| Crystal | Case | Theory | Remark | Result |
|---|---|---|---|---|
| thermal (non-plasma) ALD of MoSi₂ on the Mo/Si-terminated tetragonal MoSi₂(110) surface, Mo(CO)₆ first, then SiH₃N(CH₃)₂ | doses: 10 Pa for 2 s then 100 Pa for 10 s, with 5 s purges | a mean-field microkinetic model on optB88-vdW//rev-vdW-DF2 (worse than guessing on published processes) | this model missed its lab check; growth from the precursor alone may be false; the model has no sink for the precursor's carbon, so any that stays limits growth; saturation is unsure, as dense layers rebuild the surface; no growth of MoSi2, with solid SiC favoured; that may be false, as this functional puts deposition too far uphill | net growth per cycle of molybdenum at a deposition temperature of 100 °C 0.00 atoms/nm²; net growth per cycle of silicon at a deposition temperature of 100 °C 0.00 atoms/nm² |
| thermal ALD of Mo on Mo(110) from Mo(N(CH3)2)4, then AlH3(N(CH3)3) | doses: 10 Pa for 2 s then 100 Pa for 10 s, with 5 s purges | a mean-field microkinetic model on optB88-vdW//rev-vdW-DF2 (worse than guessing on published processes) | this model missed its lab check; the model has no sink for the precursor's carbon, so any that stays limits growth; saturation is unsure, as dense layers rebuild the surface; the cycles deposit an excess of the co-reactant's metal, with solid AlN favoured; the co-reactant alone keeps depositing its own metal; not yet steady | net growth per cycle of molybdenum at a deposition temperature of 300 °C 0.014 atoms/nm² |